We ran PET-MAD-S 1.6 (machine-learned potential) on a monoclinic WP2(100) slab (film thickness 3.7 Å) and found that its γ_surf is 1.49 J/m^2.
When a tetragonal SnP(100) slab (film thickness 9.5 Å) is calculated with DFT-PBEsol, the γ_surf is 0.80 J/m^2.
When an Au2Ag(010) slab (Immm) (film thickness 8.2 Å) is calculated with MACE-MPA-0 (machine-learned potential), the γ_surf is 0.84 J/m^2.
We ran DFT-PBEsol on a CoAuAs2(11-20) slab (P-3m1) (film thickness 7.7 Å) (remark: doubtful: it includes the strain energy of another functional's geometry) and found that its γ_surf is 0.87 J/m^2.
We ran DFT-PBEsol on the (110) surface of YPdGe (F-43m) (11.4 Å film) (remark: doubtful: it includes the strain energy of another functional's geometry) and found that its γ_surf is 1.14 J/m^2.
When the (100) surface of TaMoN (P4/nmm) (7.7 Å film) is calculated with DFT (r2SCAN) (remark: doubtful: it includes the strain energy of another functional's geometry), the γ_surf is 3.42 J/m^2.
When an YTeF(11-20) slab (R-3m) (film thickness 4.1 Å) is calculated with DFT-PBEsol, the γ_surf is 0.38 J/m^2.
We ran DFT-PBEsol on the (100) surface of Ti2GeSi3 (C2) (8.4 Å film) and found that its γ_surf is 1.94 J/m^2.